Simulation summary

ωB97X-D3(BJ) predicts that the gas-phase oxidative addition CuCp + H2 → CuH2Cp has a Hirshfeld stockholder charge of the first reactant's copper atom of 0.42 e, a d(H–H) of the reacting bond in the second reactant of 0.76 Å and a Mayer bond order (MBO) of the second reactant's reacting H–H bond of 1.00.